Calculated properties

crystal & symmetry & system & functional & remark & result & experimental value \\
\hline
monoclinic Sr₂Zn₂In₃Ga₃ & C2 & - & r²SCAN & - & density 6.102 g/cm³; mean distance to the nearest neighbour 2.784 Å; lattice constant a 6.402 Å; lattice constant b 11.40 Å; lattice constant c 6.410 Å; β of the conventional cell 90.33 ° & - \\
Sc3Sb2Te & C2/c & - & PBEsol & - & volume 24.5 Å³/atom & - \\
cupric molybdate-III & - & Zn dopant on a Cu site (Zn_Cu), 1 in 4 & AM05 & not the ground state & calculated gap between filled and empty levels 0.000 eV & - \\
hexagonal quicksilver & P6₃/mmc & - & HISS & - & calculated band gap 0.00 eV & Hg (solid, R-3m): band gap 0 eV (a metal, no gap) \\
Sn5Te7 & P-3m1 & Br substituting for Te (site 1 of 4), 1 in 21 & r²SCAN & doubtful: it includes the strain energy of another functional's geometry & substitution energy -0.87 eV & - \\
monoclinic Zr₂Se₃Te & C2/m & sheet, 2 layers & vdW-DF-C09 & - & work function 5.18 eV & - \\
tetragonal Pt₃Cu₄ & I4/mmm & (101) surface plane, 8.2 Å film & r²SCAN & - & mean distance to the nearest neighbour 2.486 Å; distance between the film's outermost nuclei 7.774 Å; shortest distance between two atoms 2.379 Å & - \\
trigonal NiCuSn₂ & P3̄m1 & Al dopant on a Sn site (Al_Sn), 1 in 18 & PBEsol & - & density of states within about 0.4 eV of the Fermi level 0.402 states/eV per atom & - \\
tetragonal Ti₄FePd₃ & P4/mmm & (110) surface plane, 10.0 Å film & LDA & - & work function 3.92 eV & - \\
tetragonal Sr₃Ti₂O₆ & I4/mmm & - & PBEsol & - & volume 13.7 Å³/atom & - \\
tetragonal Ag₈Sn & I4/mmm & Pb dopant on an Ag site (Pb_Ag) (next to 10 Ag and 2 Sn), 1 in 24 & PET-OMat-S (machine-learned potential) & - & substitution energy 0.50 eV & - \\
AgVF6 & R-3 & neutral V vacancy, 32-atom cell & RS-DDH & - & calculated widest gap near the Fermi level 0.621 eV; calculated gap between filled and empty levels 0.000 eV; net spin moment of the cell 1 μB; largest spin moment on one atom 0.149 μB & - \\
rhombohedral HfTa₂MoC₃ & R3m & (112̄0) surface plane, 6.2 Å film & r²SCAN & - & work function 3.75 eV & - \\
orthorhombic Pd₄Ni₂Ge₂Si & Amm2 & (010) surface plane, 21.7 Å film & PBEsol & - & work function 4.72 eV & - \\
copper monoiodide & - & sheet & HSE06 & - & calculated widest gap near the Fermi level 3.427 eV; calculated gap between filled and empty levels 3.427 eV & - \\
monoclinic Cu₂AlTeSe₂ & Cm & N dopant on a Te site (N_Te), 1 in 6 & r2SCAN+rVV10 & - & density of states within about 0.4 eV of the Fermi level 0.569 states/eV per atom & - \\
monoclinic Pb₇S₂Se₂Te₃ & C2/m & neutral antisite Se on the S sublattice (Se_S), 42-atom cell, from the pure elements & PBEsol & - & formation energy 0.02 eV & - \\
orthorhombic Ta₂SnSe₄ & Imm2 & (100) surface plane, 8.5 Å film & HISS & - & density of states within about 0.2 eV of the Fermi level 0.316 states/eV per atom & - \\
monoclinic In₂PAs & Cm & Fe dopant on an In site (Fe_In) (site 1 of 8), 1 in 16 & r²SCAN & - & lattice constant a 14.01 Å; lattice constant b 4.228 Å; lattice constant c 14.63 Å; mean distance from the doped site to its 4 nearest neighbours 2.429 Å; change in volume per atom -1.539 % & - \\
orthorhombic W₄Mn₃Cr₅Ge₂Si₂ & Fmm2 & - & MACE-MPA-0 (machine-learned potential) & - & volume 13.0 Å³/atom & - \\
orthorhombic NbRuP & Pnma & (001) surface plane, 7.1 Å film & LDA & - & work function 4.15 eV & - \\
orthorhombic Ta₁₃W₃ & Amm2 & - & PBEsol & - & density of states within about 0.4 eV of the Fermi level 1.119 states/eV per atom & - \\
hexagonal Ta₂MoN₃ & P6̄m2 & (112̄0) surface plane, 7.3 Å film & r²SCAN & - & work function 4.57 eV & - \\
tetragonal Y₂ZrAs₃ & I4/mmm & (110) surface plane, 5.6 Å film & r²SCAN & - & mean distance to the nearest neighbour 2.764 Å; distance between the film's outermost nuclei 3.112 Å; shortest distance between two atoms 2.666 Å & - \\
trigonal HfZrCSb & P3̄m1 & (112̄0) surface plane, 8.5 Å film & PBEsol & - & work function 4.00 eV & - \\
CoAgCu5 & R3m & (11-20) surface, 6.5 Å film & r²SCAN & - & magnetic moment 0.28 μB/atom & - \\
Nb2Co8NiAl & P3m1 & Fe substituting for Co (site 4 of 4), 1 in 24 & PBEsol & - & density of states within about 0.4 eV of the Fermi level 1.359 states/eV per atom; spin polarisation near the Fermi level -11.67 %; net spin moment of the cell 11.03 μB; largest spin moment on one atom 1.531 μB & - \\
CdZn4S5 & Imm2 & (100) surface, 7.7 Å film & r²SCAN & - & ionization potential 6.32 eV & - \\
rhombohedral Ti₂Mo₃ & R3̄m & (112̄0) surface plane, 8.8 Å film & HSE06 & - & calculated band gap 0.00 eV & - \\
TaNbMoCr & F-43m & V substituting for Mo, 1 in 8 & r²SCAN & - & density of states within about 0.4 eV of the Fermi level 0.971 states/eV per atom & - \\
orthorhombic Al₂AsSb & Pmc2₁ & (010) surface plane, 21.7 Å film & r2SCAN+D3(BJ) & doubtful: it includes the strain energy of another functional's geometry & surface energy 0.75 J/m2 & - \\
tetragonal Zr₃Au & P4/mmm & - & BEEF-vdW & - & density of states within about 0.4 eV of the Fermi level 0.864 states/eV per atom & - \\